{"formula": "V-Al compound V2Al", "sg": "#139", "xc": "DFT-HSE06", "bulk modulus K [GPa]": 166}
{"formula": "SrIrRu", "sg": "Imma", "xc": "DFT-PBEsol", "bulk modulus K [GPa]": 151}
{"formula": "Rh-Ni compound Rh3Ni2", "sg": "#166", "xc": "SevenNet-l3i5 (machine-learned potential)", "bulk modulus K [GPa]": 260}
{"formula": "Co-Pt-Ni compound Co3PtNi2", "sg": "#10", "xc": "EAM (force field)", "bulk modulus K [GPa]": 186}
{"formula": "lutetium tungsten nitride (LuWN3)", "sg": "#161", "xc": "DFT-r2SCAN", "bulk modulus K [GPa]": 183}
{"formula": "FeV2S4", "sg": "C2/m", "xc": "DFT-PBEsol", "bulk modulus K [GPa]": 125}
{"formula": "Al3In4P6Sb", "sg": "#160", "xc": "vdW-DF2", "bulk modulus K [GPa]": 51}
{"formula": "cadmium chromium vanadium oxide (CdCr2VO6)", "sg": "#146", "xc": "DFT-PBEsol", "bulk modulus K [GPa]": 204}